Within DFT-PBEsol, RbK₄AuP₂ [R3̄m] (remark: without LO-TO splitting) is found to have a highest phonon wavenumber at q = 0 (without LO–TO splitting) of 308 cm-1. Ta₂WNi [P4/mmm] was studied in DFT-PBEsol, where its softest optical mode frequency at q = 0 (negative if unstable) equals 96.48 cm-1. LaZnAl [Imm2] (-2% (001) biaxial strain) was studied in SevenNet-0 (machine-learned potential), where its cell volume per atom equals 23.3 Å³ per atom. NaOsF₆ [R3̄m] was studied in HSE12 (remark: without LO-TO splitting), where its highest phonon wavenumber at q = 0 (without LO–TO splitting) equals 712 cm-1.